DFT results

a freestanding (110)-oriented tetragonal Hf$_{0.5}$Zr$_{0.5}$O$_{2}$ (P42/nmc) thin film with a thickness of 2 cation layers (indexed on a 3.6 × 3.6 × 5.2 Å cell, Hf and Zr in alternate planes, bare, held to its symmetry) was studied in r2SCAN+rVV10 (remark: not checked against measurements), where its energy of the parent bulk crystal relative to the bulk monoclinic (P21/c) phase equals 94.9 meV per cation.

Within LDA on r2SCAN+rVV10 geometries, a free-standing (001) film of 6 cation layers cut from polar orthorhombic (Pca21) HfO2 (polar axis c, 1×2 cell, with 3 × (F⁻ added on the positive face and O replaced by F on the negative face) per 52 Å² cell) (remark: not checked against measurements) is found to have an energy of the parent bulk crystal relative to the bulk monoclinic (P21/c) phase of 48.6 meV per cation.

Within one-shot HSE06 on r2SCAN+rVV10 orbitals and geometries, a freestanding ZrO$_{2}$ membrane with (110) faces and 8 cation layers, derived from the cubic Fm-3m polymorph (with 2 H2O taken up on each face per 36 Å² cell) (remark: not checked against measurements) is found to have an energy of the parent bulk crystal relative to the bulk monoclinic (P21/c) phase of 174.4 meV per cation.